| crystal | symmetry | case | functional | isotropic surface stress f (tensile positive) [N/m] |
|---|---|---|---|---|
| Ba5In5O12 | P-1 | (010) surface, ending in half a plane of InO over BaO | r²SCAN | 0.8 |
| hexagonal ZrPt3Al2(10-14) surface | P6_3/mmc, No. 194 | Pt-terminated, with Al and Pt beneath | r²SCAN | 1.8 |
| tetragonal InGeSbO6(1 0 0) surface | P4_2nm, No. 102 | terminated by 2 O, with O beneath | r²SCAN | 1.5 |
| Ba2SnS4 | Ama2 | (010) surface, ending in half a plane of Ba over S | r2SCAN+rVV10 | 0.1 |
| rhombohedral Cu3VTe3Se(11-20) surface | R3m, No. 160 | terminated by half a layer of Cu2Te2, with CuVTeSe beneath | r²SCAN | 0.2 |
| monoclinic Y6PtSe2S3(1 1 -2) surface | C2/m, No. 12 | Y6PtSe2S3-terminated, with Y6PtSe2S3 beneath | r²SCAN | 1.6 |
| triclinic C26H28CdN4O8(-1 1 1) surface | P-1, No. 2 | H-terminated, with H (out of C3H), C, HO (out of H2O2N), H (out of CH3), CH2 (out of CH3), H, HO, HON (out of H2O2N), CH, H, CH2, 3 C (out of C3H), N, C3H and 3 C beneath | r2SCAN+rVV10 | 0.0 |
| tetragonal Cd4TeSeS2(1 0 2) surface | I-42m, No. 121 | Cd-terminated, with Cd2TeSeS2 beneath | r2SCAN+rVV10 | 0.3 |
| orthorhombic Pb3ZrTi2O9(1 1 0) surface | Pmm2, No. 25 | terminated by half a layer of O, with PbTiO, 2 O and PbZrO beneath | r²SCAN | 1.2 |
| C14 ZrAl2(10-10) surface | P6_3/mmc, No. 194 | Zr2Al-terminated, with 2 Al beneath | r²SCAN | 2.0 |
| monoclinic Sr6Se5S(1 3 1) surface | C2/m, No. 12 | Sr6Se5S-terminated, with Sr6Se5S beneath | r2SCAN+rVV10 | 0.8 |
| triclinic CsKMo3O10(0 0 1) surface | P-1, No. 2 | O-terminated, with Cs beneath | r²SCAN | 0.1 |
| tetragonal Mn2As(1 0 1) surface | P4/nmm, No. 129 | Mn-terminated, with Mn and As beneath | r²SCAN | -1.2 |
| hexagonal Ba2IrO6(10-10) surface | P6_3mc, No. 186 | terminated by half a layer of Ba, with O beneath | r²SCAN | -0.2 |
| tetragonal YPdPt2(1 1 1) surface | P4/mmm, No. 123 | YPdPt2-terminated, with YPdPt2 beneath | r²SCAN | 2.1 |
| rock-salt ThC(1 1 0) surface | - | ThC-terminated, with ThC beneath | r²SCAN | 1.2 |
| hexagonal Ca2LaCu6(11-21) surface | P6/mmm, No. 191 | terminated by 3 Cu, with Ca2La beneath | r²SCAN | 0.2 |
| body-centered cubic Na(1 0 0) surface | - | terminated by half a layer of Na, with Na beneath | r²SCAN | 0.2 |
| tetragonal Y2ScMgO(1 1 0) surface | P4/mmm, No. 123 | terminated by half a layer of Y, with ScMgO beneath | r²SCAN | 1.2 |
| orthorhombic CaMgGe(0 0 1) surface | Pnma, No. 62 | Ca-terminated, with Ge beneath | r²SCAN | 0.1 |
| ScAu4 | I4/m | (110) surface, ending in Au over Au and Sc | r²SCAN | 1.7 |
| Heusler Co2NbAl(1 1 0) surface | - | Co2NbAl-terminated, with Co2NbAl beneath | r²SCAN | 3.2 |
| Ba2CaCu2HgO6 | P4/mmm | (103) surface, ending in O over O and Ba | r²SCAN | 0.4 |
| Cr3C | Pnma | (100) surface, ending in Cr over C | r²SCAN | 2.4 |